Computed values

When Ag migration by the interstitial mechanism in 3C-SiC (F-43m) (path: the lowest for long-range travel, charge +1) is calculated with r²SCAN (remark: a rival form or path lies close; not checked against measurements), the migration barrier at a hydrostatic volumetric strain of -1.5% is 1.045 eV, the migration barrier at a hydrostatic volumetric strain of +1.5% is 1.007 eV, the migration energy at -2% biaxial strain in the (001) plane for the most favorable orientation is 1.020 eV, the migration energy at +2% biaxial strain in the (001) plane for the most favorable orientation is 0.951 eV, the Em under [110] uniaxial stress at -1% strain (most favourable orientation) is 0.917 eV and the Em under [110] uniaxial stress at +1% strain (most favourable orientation) is 0.891 eV.
We ran r²SCAN on interstitial C (C(i)) diffusion in beta-Ga2O3 (path: the lowest for long-range travel along one line, charge 0) (remark: not checked against measurements) and found that its migration barrier at a hydrostatic volumetric strain of -1.5% is 1.872 eV, its migration barrier at a hydrostatic volumetric strain of +1.5% is 1.794 eV, its migration barrier Em (ε_biaxial = -2%, (001) plane) is 1.781 eV, its migration barrier Em (ε_biaxial = +2%, (001) plane) is 1.812 eV, its Em under [100] uniaxial stress at -1% strain is 1.771 eV and its Em under [100] uniaxial stress at +1% strain is 1.894 eV.